{"compound": "CdZn5SSe5", "space_group": "Cm, monoclinic", "system": "neutral missing selenium atom (site 2 of 5), 36-atom cell, from the pure elements", "method": "HSE", "defect formation energy [eV]": 3.2}
{"compound": "Zr5Si3N", "space_group": "P-31m, trigonal", "system": "neutral missing nitrogen atom, 54-atom cell, from the pure elements", "method": "r²SCAN", "defect formation energy [eV]": 3.2}
{"compound": "BeO", "space_group": "P63/m, hexagonal", "system": "neutral beryllium self-interstitial, 36-atom cell, Be-rich", "method": "mBEEF", "defect formation energy [eV]": 3.0}
{"compound": "Ta2Mo2S3Se5", "space_group": "P3m1", "system": "neutral Se vacancy (site 1 of 5), 48-atom cell, from the pure elements", "method": "LDA", "remark": "doubtful: it includes the strain energy of another functional's geometry", "defect formation energy [eV]": 3.4}